amorphous InGaZnO4 of low density (5.24 g/cm³), O atom (neighbours Ga at 1.80 Å (which has 3 O), Zn at 1.97 Å (4 O), Zn at 2.00 Å (4 O); 2.63 Å from the defect) at an O vacancy (charge +1; the missing O was bonded to 2 Ga and 1 Zn; nearest metals Ga at 1.8 Å, Ga at 1.8 Å, Zn at 2.2 Å, Ga at 3.2 Å and In at 3.4 Å) by HSE06 on r2SCAN geometries (remark: not checked against measurements; a learned potential made the glass; this form is never the stable one in HSE06) => A$_{iso}$(¹⁷O) -47.1 MHz, smallest-magnitude ¹⁷O A-tensor principal component -35.8 MHz, intermediate-magnitude ¹⁷O A-tensor principal component -36.3 MHz, ¹⁷O HFC tensor principal value of greatest magnitude -69.2 MHz